Simulation summary

Within rev-vdW-DF2, an adlayer of SiCl on the Si-terminated (10-12) surface of NbSi2 (1.53 nm² cell) (remark: the surface itself rearranges; at best metastable in rev-vdW-DF2) is found to have a surface work function at 11.1 adsorbates/nm² of 5.35 eV and a mean Bader partial charge summed over each adsorbate, at 11.1 adsorbates per square nanometer of -0.10 e.
Chlorotrimethylsilane adsorbed on bare W(110) surface (1.13 nm² cell) was studied in RPBE//r2SCAN+rVV10 (remark: not checked against measurements), where its adsorption energy of the intact molecule, negative when bound equals 0.26 eV.
Ni(CH2CHCH2)2 on the Ni/Si-terminated (111) surface of NiSi was studied in RPBE//rev-vdW-DF2 (remark: the same calculation in rev-vdW-DF2 missed its lab check on binding energies), where its harmonic ΔG_ads at 200 °C, 10 Pa equals -0.36 eV, its harmonic ΔG_ads at 300 °C, 10 Pa equals -0.07 eV and its harmonic ΔG_ads at 400 °C, 10 Pa equals 0.21 eV.
The reaction Cl* + BuSH → SBu* + HCl (BuSH = butanethiol) on (0001) face of beta-Si3N4 with a mixed termination of 6.0 Cl and 6.0 NH per square nanometre (1.50 nm² cell, gas at 10 Pa) was studied in transition-state theory on HSE06-D3(BJ)//r2SCAN+rVV10 (remark: not checked against measurements), where its E_a,des of the gaseous product at 250 °C (Arrhenius) equals 0.16 eV and its common logarithm of k_des in s⁻¹ for the volatile product at 250 °C equals 12.7.
Within ωB97M-V without VV10//ωB97X-D3(BJ), gaseous RuCp(allyl)(CO) (name: (allyl)(carbonyl)(cyclopentadienyl)ruthenium) is found to have a molecular dipole moment of 2.48 D.
Within r2SCAN+rVV10, a surface O atom (bonded to 3 Ru, and to Mo of the adsorbate; 0.3 Å above the adsorbate-free surface's top heavy atom) beside intact adsorbed MoO2Cl2 on Ru(0001)-(2×2) with 0.25 ML of O in hcp sites (coverage 0.99 per nm²) (remark: at best metastable, as a reacted form is lower) is found to have a distance from O to its nearest bonded Ru neighbour of 2.11 Å, an O-Ru bond length (max) of 2.19 Å and a length of the O-Mo bond to the adsorbed species of 2.01 Å.
An ordered monolayer of the phosphonic acid C8H19O3P (R-PO(OH)2 → RPO3* + H2, R = octyl) on pristine Cu(111) (4.55 molecules per nm², 1 per cell) was studied in rev-vdW-DF2, where its number of gauche defects in the chains equals 0 per cell, its mean number of adsorbate–substrate bonds equals 6 per molecule and its average O–Cu bond length (molecule–surface) equals 2.10 Å.
Within RPBE//rev-vdW-DF2, N(CH3)2 adsorbed on the Al-terminated Al3Ti(110) surface (remark: the same calculation in rev-vdW-DF2 missed its lab check) is found to have a formation energy referenced to gas-phase CH4, NH3 and H2 of 1.78 eV.